Task: estimate the RPBE on r²SCAN geometries result for Fe impurity in ZrSi2 (space group Cmcm) (element-rich limits at μi = μi(pure element) or where a vacancy formation energy reaches zero, other compounds neglected) (remark: the same calculation in r2SCAN missed its lab check; may not be converged with the cell's size; this route is in doubt).
Answer: equilibrium activation energy of diffusion by Zr vacancies, from its most stable site (Zr-rich) 9.59 eV and equilibrium activation energy of diffusion by Zr vacancies, from its most stable site (Si-rich) 6.27 eV